crystal & space group & theory & result \\
\hline
Y$_{4}$AsTe$_{3}$ & Cmmm & r2SCAN+rVV10 & average QTAIM atomic volume of Y 16.8 Å³; average QTAIM atomic volume of As 34.6 Å³; average QTAIM atomic volume of Te 40.5 Å³ \\
YMnInSe3 & Cmcm & HSE06 & theoretical band gap E$_{g}$ 1.99 eV \\
TiPd$_{12}$Au$_{3}$ & P4/mmm & r2SCAN & d$_{NN}$(Pd–Pd) 2.71 Å; d$_{NN}$(Ti–Pd) 2.71 Å; d$_{NN}$(Pd–Au) 2.79 Å \\
Pd$_{3}$Ag & Pmm2 & r2SCAN & spectral width of the hyperbolic regime 0.00 eV; mean interband ε″ (800–2500 nm) 40 \\